* Bi₄Pd₁₅Pt in P4/mmm: DFT (r2SCAN) Pd 4d partial density of states at the Fermi level per eV per Pd atom 0.29, Pt 5d partial density of states at the Fermi level per eV per Pt atom 0.90, Bi 6s partial density of states at the Fermi level per eV per Bi atom 0.032, Bi 6p partial density of states at the Fermi level per eV per Bi atom 0.35
* Cr(BF4)2 in C2/m: r2SCAN+U+rVV10 energy above the convex hull 38 meV atom⁻¹, density 3.00 g/cm^3
* Ba₂Mg₆Sn₃ in P6̄2m: DFT (r2SCAN) number of 5p electrons per barium atom in filled states 6.0, normalized first moment of the occupied Ba 5p projected density of states about EF -13.93 eV, number of 5s electrons per tin atom in filled states 1.7, normalized first moment of the occupied Sn 5s projected density of states about EF -7.27 eV, number of 5p electrons per tin atom in filled states 4.3, normalized first moment of the occupied Sn 5p projected density of states about EF -1.85 eV
* Ba2In in Pnma: DFT (r2SCAN) Ba 5d partial density of states at the Fermi level per eV per Ba atom 0.84, In 5s partial density of states at the Fermi level per eV per In atom 0.025, In 5p partial density of states at the Fermi level per eV per In atom 1.84
* Ac₃O₈Rb₃Zr in R3̄m: DFT (r2SCAN) effective mass of electrons 0.58 m_0
* horváthite-(Y) (CF₂NaO₃Y): DFT (r2SCAN) valence-band separation Ev1 − Ev2 0.00 eV
* Ag₃F₆Rh in P2₁/c: DFT (r2SCAN) m*_DOS (electrons) 0.52 m_0, 300 K effective density of conduction-band states NC 9.5e+18 cm^-3, CB1–CB2 separation 0.64 eV, hole effective mass 6.6 m_0, valence-band density-of-states effective mass 5.8 m_0, Nv at 300 K 3.5e+20 cm^-3
* Ba₂GaGeP in P2₁/m: r2SCAN+rVV10 V/N 32.0 Å³ per atom